Q: What does LDA give for niobium pentoxide (Nb2O5) (P2/m) (remark: doubtful: it includes the strain energy of another functional's geometry)?
A: The relative energy E_rel (reference: I4/mmm structure) is -156.6 meV atom⁻¹.

Task: estimate the SCAN result for tantalum pentoxide (Ta2O5) (Pmmn) (remark: doubtful: it includes the strain energy of another functional's geometry).
Answer: relative energy E_rel (reference: I4/mmm structure) -158.1 meV atom⁻¹